wurtzite-type Al₀.₆₇Sc₀.₃₃N(0001) capacitor with Ti-terminated TiN(111) electrodes at zero bias, 8 cation planes thick, ordered alloy with zigzag chains of the rarer cation, rock-salt TiN strained to fit the film, abrupt single-domain model, polarized from bottom to top, with one added N atom in the layer of cation plane 3 from the bottom, one per 55 Å², neutral cell, planes counted from the interface that the polarization points away from by r2SCAN+rVV10 (remark: not checked against measurements; the electrode is strained by up to 5.6%) → DOS at the Fermi level in cation layer 7 0.0071 per eV per cation, DOS at the Fermi level in cation layer 8 0.025 per eV per cation
β-silicon nitride (No. 176), complex formed by a Ge-on-Si substitution and a Ge-on-Si substitution, defect charge -1, electron spin 1/2, point symmetry ~C1 by HSE06 (remark: this charge is never the stable one) → total net spin on germanium atoms 0.35 electrons, total net spin on nitrogen atoms 0.49 electrons, total net spin on silicon atoms 0.16 electrons
an As vacancy with added F near the interface of Al2O3 on In-terminated InAs(001), 2.0 Å into the InAs from interface 1, the upper cation-terminated (001) face of InAs against Al2O3 by HSE06 (remark: one site in one model; includes a wider rearrangement of the stack; the defect moves or rebonds away from this site; its depth differs with its charge; not checked against measurements) → energy required to remove the F atom to a free neutral atom at fixed defect charge +2 4.31 eV, binding energy relative to an isolated F atom (positive if bound) with the Fermi level at the valence band maximum of InAs 3.93 eV, E_bind(F) (isolated-atom reference, exothermic positive, EF at midgap of InAs) 4.05 eV
acetic acid adsorbed on bare amorphous HfO2, coverage 0.84 per nm², reacted: split into C2H3O2 (on Hf) and H (on O), 1 O-H bond opened by r2SCAN+rVV10 (remark: not checked against measurements; one small patch, and a learned potential made the glass; other products may be lower) → reactive adsorption energy relative to the gas-phase molecule (negative = exothermic) -2.67 eV
cubic diamond (carbon), substitutional Zr atom, charge +1, spin 1/2, about Cs symmetry, nucleus: C with 3 C at 1.46 to 1.53 Å and 1 Zr at 1.90 Å, with the most spin, mean of 2 alike by DD-PBE0 on HSE06 geometries → isotropic HFCC for ¹³C 30.1 MHz, axial component b of the carbon-13 hyperfine tensor (A∥ = a + 2b) 30.7 MHz, Voronoi atomic spin population ρ 0.239 electrons
beta-gallium oxide, Pb-on-Ga substitution, 6-fold O-coordinated Ga site, mean distance 2.00 Å, total magnetic moment 1 μB for q = 0 and 0 μB for q = -1 by HISS (remark: one charge is never the lowest (negative U); such values missed their lab check) → relaxation energy in charge state 0, from the equilibrium geometry of charge state -1 1.22 eV, Huang–Rhys factor in charge state 0, starting from the geometry of charge state -1 27, 1D effective phonon energy ħΩ, charge 0, 0/-1 CCD 40 meV, relaxation energy in charge state -1, from the equilibrium geometry of charge state 0 1.23 eV, Huang–Rhys factor in charge state -1, starting from the geometry of charge state 0 28, 1D effective phonon energy ħΩ, charge -1, 0/-1 CCD 38 meV
bare TiN(100), band of the antisymmetric Ti-N stretch of N bonded to Mo and five Ti (mixed with the N-Mo stretch of Mo bonded to Cl, N and two O; the higher in wavenumber of 2 such; one mode per cell) at the reacting site after the step MoO2Cl2 → MoO2Cl* + Cl*, 1.2 nm² cell by r2SCAN+rVV10 (remark: the product may have lower forms) → average length of the stretching bonds 2.114 angstrom, longitudinal interatomic force constant (Cartesian IFC) of the bond 3.4 eV/Å², band composition (share of the assigned motion) 48 %
bare cubic TaN(100), distorted, C atom (in CH3O; bonded to 3 H and O) of reacted SiMe3(OMe) (split into C3H9Si (on N) and CH3O (on Ta)), coverage 0.65 per nm² by r2SCAN on r2SCAN+rVV10 geometries (remark: the thin slab distorts; the surface is metastable, as it has a lower form; other products may be lower) → ground-state q_Bader(C) 0.54 e, Bader atomic charge q(C) in the core-hole final state, hole charge counted -0.58 e, number of electrons gained by the adsorbate on core-hole formation from Bader analysis, which overestimates the charge transfer 0.44
Al(C₂H₅)₂F(ads) → Al(C₂H₅)₂(ads) + F(ads) on Al-terminated Ni₂Al₃(101̄1) by harmonic transition-state theory on optB88-vdW//rev-vdW-DF2 (remark: the same calculation in rev-vdW-DF2 missed its lab check on barriers) → log10(kf/s⁻¹) at 200 °C 5.9, log10(kf/s⁻¹) at 300 °C 7.0, log10(kf/s⁻¹) at 400 °C 7.8, log10 of the reverse rate constant in s⁻¹ at 300 °C, per site at unit coverages 8.9, log10 of the reactive uptake coefficient per gas-surface collision at T = 300 °C 0.0
short-circuited TiN(111)/HfO₂(001)/TiN(111) capacitor with a polar Pca2_1 film and Ti-terminated electrodes, 8 cation planes thick, rock-salt TiN strained to fit the film, abrupt single-domain model, polarization counted from cubic fluorite, with 1/2 F added for each outermost cation at its top interface, polarized away from the top interface by r2SCAN+rVV10 (remark: not checked against measurements) → Pz(film center)/Pz(bulk) 99 %
rutile titanium dioxide, complex formed by a Mg-on-Ti substitution and the O vacancy, charge -1, spin 1/2, about C1 symmetry, nucleus: Ti with 6 O at 1.92 to 2.00 Å, 3.58 Å from the atom with the most spin, mean of 2 alike by PBEsol on HSE06 geometries (remark: hardly checked against measurements for such a metal; much of the isotropic part may be the PAW potential's error; the orbital term is left out, and may be large) → ⁴⁷Ti isotropic hyperfine coupling constant -0.17 MHz
alpha-alumina, complex formed by a La-on-Al substitution and a Zr-on-Al substitution, charge -1, spin 1, about C1 symmetry, nucleus: Al with 6 O at 1.83 to 2.03 Å, 3.53 Å from the atom with the most spin by DD-PBE0 on HSE06 geometries → aluminum-27 nuclear quadrupole coupling eQV_zz/h -8.05 MHz, Voronoi atomic spin population ρ 0.004 electrons